First-principles data

CdPb3S4 in Pmn21 by DFT-r2SCAN -> mean electron effective mass 0.36 electron masses
beta-tetrathiafulvalene (C6H4S4), pressure: 3 GPa by HSE06+D3 (remark: doubtful) -> mean electron effective mass 1.91 electron masses
C18H14O2Se2 in P-1, ε_biax = +3% in the (001) plane, all other strains zero by r²SCAN+D4 (remark: doubtful) -> mean electron effective mass 1.11 electron masses
HgCd3S3Se in Amm2 by DFT-r2SCAN -> mean electron effective mass 0.09 electron masses
Zn5BeSe2Te4 in P3m1 by DFT-PBEsol -> mean electron effective mass 0.12 electron masses
C2H6N10O2 in P-1, pressure: 3 GPa by r²SCAN+D3(BJ) (remark: doubtful: two programs disagree under rVV10) -> mean electron effective mass 2.82 electron masses
InAl2B2Sb4As in Imm2 by LAK (remark: doubtful) -> mean electron effective mass 0.20 electron masses
BaPbHf2O6 in Pmm2, +6.75% shear strain between [001] and [010] by vdW-DF-cx -> mean electron effective mass 0.94 electron masses
AuSr2P in R3m, same cell size and shape as Ba2AuP by WC -> mean electron effective mass 0.47 electron masses
ordered AlP0.625As0.375 in Pm by DFT-PBEsol (remark: doubtful) -> mean electron effective mass 0.31 electron masses
C7H16F3NO3S in P-1, pressure: 2 GPa by rVV10 -> mean electron effective mass 1.21 electron masses
K4TaNb3N8 in P-4 by DFT-r2SCAN -> mean electron effective mass 1.07 electron masses
C4H5NO4Te in P-1 by HSE06+D3(BJ) (remark: doubtful: it relaxed to a cell whose proportions differ from the given one's by over 8%) -> mean electron effective mass 1.74 electron masses
Zn2Cd3STe4 in Cm, pressure: 2 GPa by DFT-r2SCAN -> mean electron effective mass 0.11 electron masses
IrSbSe in P21/c by DFT-r2SCAN -> mean electron effective mass 0.62 electron masses
triclinic Mo2Ag2O7, +2% (100) biaxial strain by r²SCAN+rVV10 (remark: doubtful) -> mean electron effective mass 1.96 electron masses
SnAgBaNaS4 in I-4 by WC -> mean electron effective mass 0.29 electron masses
CuBiW2O8 in P1, at 10 GPa by DFT-PBEsol (remark: doubtful: the gap is so narrow that the bands may be inverted) -> mean electron effective mass 0.53 electron masses
AlBNP in C2/m by rev-vdW-DF2 -> mean electron effective mass 0.57 electron masses
Cd5BeSe6 in P3m1 by DFT-r2SCAN -> mean electron effective mass 0.12 electron masses
Sc4ZnAs4S in R3m by DFT-PBEsol -> mean electron effective mass 3.32 electron masses
MgSr2BaAs2O in I4mm, same cell size and shape as BaSr2MgSb2O by DFT-PBEsol -> mean electron effective mass 0.08 electron masses
quartz (SiO2) in P3221 by MVS (remark: doubtful: the differences between the cells may be largely numerical noise or rounding) -> mean electron effective mass 0.52 electron masses [experiment: SiO2 (amorphous): electron mass 0.5 m_e (film, tunnelling effective mass, thermally grown thin oxide, Fowler-Nordheim tunnelling)]
InAuMg2S4 in I-42m, +2% (001) biaxial strain by DFT-HSE06 -> mean electron effective mass 0.21 electron masses